{"formula": "Au5Zn4Ge", "sg": "P4/mmm", "case": "neutral Au vacancy (site 1 of 3), 40-atom cell", "xc": "DFT-PBEsol", "electronic density of states near the Fermi level (within about 0.4 eV) [states/eV per atom]": 0.254}
{"formula": "cubic ZnInSn", "sg": "F-43m, cubic", "case": "Al substitutional on Zn, 1-in-8 replacement", "xc": "DFT (r2SCAN)", "electronic density of states near the Fermi level (within about 0.4 eV) [states/eV per atom]": 0.428}
{"formula": "orthorhombic MgPtPdAg", "sg": "Pmmm, orthorhombic", "case": "neutral antisite Pt on the Ag sublattice, 32-atom supercell", "xc": "DFT-PBEsol", "electronic density of states near the Fermi level (within about 0.4 eV) [states/eV per atom]": 0.540}
{"formula": "monoclinic Nb6Co5Rh", "sg": "C2/m, monoclinic", "xc": "DFT (r2SCAN)", "electronic density of states near the Fermi level (within about 0.4 eV) [states/eV per atom]": 1.022}
{"formula": "C40 TaSi2", "sg": "P6422", "case": "Au substituting for Ta, 16.7% Au", "xc": "hybrid DFT (HSE06)", "electronic density of states near the Fermi level (within about 0.4 eV) [states/eV per atom]": 0.236}
{"formula": "trigonal Sc2HfIr2", "sg": "P-3m1, trigonal", "case": "neutral interstitial B atom, 45-atom supercell", "xc": "HSEsol", "electronic density of states near the Fermi level (within about 0.4 eV) [states/eV per atom]": 0.491}
{"formula": "hexagonal Mg4IrPdGe2", "sg": "P-6m2, hexagonal", "case": "Sn substitutional on Ge (next to 3 Ir), 12.5% Sn doping", "xc": "r2SCAN+D3(BJ)-ATM", "electronic density of states near the Fermi level (within about 0.4 eV) [states/eV per atom]": 0.183}
{"formula": "tetragonal Ta2MnFe", "sg": "P4/mmm, tetragonal", "case": "Cu substitutional on Mn, 1-in-8 replacement", "xc": "BEEF-vdW", "electronic density of states near the Fermi level (within about 0.4 eV) [states/eV per atom]": 0.669, "spin polarisation in the vicinity of the Fermi level [%]": 41.23, "total spin magnetic moment of the cell [μ_B]": 6.35, "largest local spin magnetic moment μ_spin [μ_B]": 1.132}
{"formula": "tetragonal AuCu2SiS4", "sg": "I-42m, tetragonal", "case": "neutral Si vacancy, 32-atom supercell", "xc": "hybrid DFT (HSE06)", "remark": "doubtful: the average over energy may be far from the value at the Fermi level itself, and can even change the other way", "electronic density of states near the Fermi level (within about 0.4 eV) [states/eV per atom]": 0.440}
{"formula": "monoclinic MgAu3Cu", "sg": "C2/c, monoclinic", "xc": "TASK", "electronic density of states near the Fermi level (within about 0.4 eV) [states/eV per atom]": 0.262}
{"formula": "cubic ScTaRuIr", "sg": "F-43m, cubic", "xc": "DFT-PBEsol", "electronic density of states near the Fermi level (within about 0.4 eV) [states/eV per atom]": 0.818}
{"formula": "Heusler MnCo2Si", "sg": "Fm-3m, cubic", "case": "In substitutional on Co, 6.25% In doping", "xc": "TASK", "electronic density of states near the Fermi level (within about 0.4 eV) [states/eV per atom]": 0.290, "spin polarisation in the vicinity of the Fermi level [%]": 27.96, "total spin magnetic moment of the cell [μ_B]": 43.84, "largest local spin magnetic moment μ_spin [μ_B]": 3.521}